Computed values

few-layer WS<sub>2</sub> (7 layers, AbA BcB CaC AbA BcB CaC AbA stacking order), stacking sequence read from the bottom up, capital letters denote anions; HSE06 on r2SCAN+rVV10 geometries (remark: not checked against measurements); VBM at Γ relative to the vacuum level above: -5.603 eV; wavefunction weight on layer 1 from the bottom at the valence band edge E<sub>v</sub>: 0.00 %; wavefunction weight on layer 2 from the bottom at the valence band edge E<sub>v</sub>: 1 %; wavefunction weight on layer 3 from the bottom at the valence band edge E<sub>v</sub>: 4 %; wavefunction weight on layer 4 from the bottom at the valence band edge E<sub>v</sub>: 14 %; wavefunction weight on layer 5 from the bottom at the valence band edge E<sub>v</sub>: 32 %
van der Waals stack of 5 WSe<sub>2</sub> sheets in the order AbA, CaC, AcA, CaC, AbA, stacking sequence read from the bottom up, capital letters denote anions; rev-vdW-DF2 (remark: not checked against measurements); E<sub>VBM</sub> − E<sub>vac</sub> (top side): -5.139 eV; E<sub>CBM</sub> − E<sub>vac</sub> (top side): -4.101 eV
antiparallel bilayer of H-MoTe2 in AbA BaB stacking, stacking sequence read from the bottom up, capital letters denote anions; rev-vdW-DF2 (remark: not checked against measurements); E<sub>VBM</sub> − E<sub>vac</sub> (top side): -5.042 eV; E<sub>CBM</sub> − E<sub>vac</sub> (top side): -4.076 eV
4 ML MoS<sub>2</sub> with layer sequence (AbA)(BcB)(AbA)(BaB), stacking sequence read from the bottom up, capital letters denote anions; r2SCAN+rVV10 (remark: not checked against measurements); VBM at Γ relative to the vacuum level above: -5.515 eV; wavefunction weight on layer 1 from the bottom at the valence band edge E<sub>v</sub>: 12 %; wavefunction weight on layer 2 from the bottom at the valence band edge E<sub>v</sub>: 48 %; wavefunction weight on layer 3 from the bottom at the valence band edge E<sub>v</sub>: 34 %; wavefunction weight on layer 4 from the bottom at the valence band edge E<sub>v</sub>: 6 %; K-point conduction-band minimum (CBM) measured from the upper-surface vacuum level: -4.387 eV